r2SCAN on HSE06 geometries predicts that the point defect Mn_{Hf} in baddeleyite-type hafnium oxide (charge 0, spin 3/2, about C1 symmetry) has a net spin magnetization summed over all Hf sites of 0.03 electrons, a net spin magnetization summed over all Mn sites of 2.94 electrons and a net spin magnetization summed over all O sites of 0.04 electrons.